* orthorhombic ordered Ge0.25Sn0.625Si0.125 in Cmm2, #35: LDA volume 30 Å³/atom